Computed values

AlZnFe6C2 (space group R-3m) by r2SCAN meta-GGA → maximum on-site magnetic moment 2.33 Bohr magnetons, μ0M 0.02 T, unsigned degree of spin polarisation at EF 6 %, energy of the lowest non-ferromagnetic order relative to the ferromagnetic state -80 meV per magnetic atom
InPd6Ni (space group Fm-3m), double counting: fixed, bands: r2scan, kelvin: 600 by r2SCAN+DMFT at 600 K with a fixed double counting → magnetic-ion character at the poorer band edge in DMFT, set to 0 if gapless or if a wide band determines the gap 0.00 %
Mg2Gd2O5 (space group Pnnm) by r2SCAN meta-GGA → maximum on-site magnetic moment 6.83 Bohr magnetons, μ0M 0.00 T, energy of the lowest non-ferromagnetic order relative to the ferromagnetic state -3 meV per magnetic atom
IrO5As (space group P212121) by r2SCAN+rVV10 → average volume per atom 12.7 Å3/atom
Cd4TeSe3 (space group Cm) by r2SCAN+rVV10 → G-modulus 14 GPa, Young's modulus E 39 GPa
W26S53 (space group Pm) by r2SCAN+D4 → calculated electronic band gap 0.98 eV
CrSi3 (space group Fddd) by r2SCAN meta-GGA → net magnetic moment μ 0.00 μB per atom
AgIn2O2(OH)4 (space group P-1) by r2SCAN+rVV10 → G-modulus 49 GPa, Young's modulus E 129 GPa
Co2O5As (space group C2/c) by r2SCAN meta-GGA → net magnetic moment μ 0.00 μB per atom
Mo4CP2 (space group Pbam), (201) surface by r2SCAN meta-GGA → WF 4.44 eV
Rh3CrO6 (space group R-3m) by r2SCAN+U → average volume per atom 10.5 Å3/atom
ZnRu2Ba2Sb4 (space group I4mm) by r2SCAN meta-GGA → average volume per atom 27.4 Å3/atom
Cs4Sb2IBrCl10(112) slab (space group Cmmm) by r2SCAN meta-GGA → WF 5.27 eV
Cu2SiO6Se (space group P-1) by PET-OMat, harmonic, on a structure that the potential relaxed and DFT didn't → wavenumber of the lowest-lying q = 0 optical phonon computed with an ML potential (negative for an unstable mode) 15 1/cm, MLIP highest zone-center phonon frequency without the non-analytical correction 1224 1/cm, lowest vibrational wavenumber among modes that double the unit cell (machine-learned force field, negative when imaginary) 8 1/cm, largest imaginary phonon frequency from a machine-learning potential (given as negative, 0 if none) 0 1/cm, highest phonon frequency from a machine-learned interatomic potential 1224 1/cm, first moment of the normalised phonon DOS from a machine-learned potential 380 1/cm
WGd6O12 (space group R-3) by r2SCAN meta-GGA → G-modulus 68 GPa, Young's modulus E 178 GPa
Cu6LaTlO8 (space group Fm-3m) by r2SCAN+U → maximum on-site magnetic moment 0.57 Bohr magnetons, μ0M 0.00 T, energy of the lowest non-ferromagnetic order relative to the ferromagnetic state -77.9 meV per magnetic atom
FeAl3 (iron trialuminide) (space group P4/mmm) by r2SCAN meta-GGA → E_form -0.11 eV/atom [experimental value: FeAl3 (C2/m): formation enthalpy -105 kJ/mol (298 K)]
Mg3YN3 (space group P63/mmc) by r2SCAN meta-GGA → average volume per atom 13.3 Å3/atom
A15 triniobium aluminide(100) slab (space group Pm-3n) by DFT (PBEsol) → surface energy per unit area 2.34 J/m²
LiSbF6 (space group R-3) by r2SCAN+rVV10 → calculated electronic band gap 6.22 eV
WRu (space group P63/mmc), no spin by r2SCAN meta-GGA → density 16.10 g/cm3, energy of cohesion 7.04 eV/atom, total DOS at the Fermi energy 0.663 per eV per atom
TiVO7N (space group Pcca) by r2SCAN+rVV10 → average volume per atom 13.5 Å3/atom
WRu2O6 (space group P42/mnm) by r2SCAN+U → maximum on-site magnetic moment 0.42 Bohr magnetons, μ0M 0.00 T, unsigned degree of spin polarisation at EF 0.00 %, energy of the lowest non-ferromagnetic order relative to the ferromagnetic state -27 meV per magnetic atom
WNi3P4 (space group P-1) by r2SCAN+rVV10 → average volume per atom 13.1 Å3/atom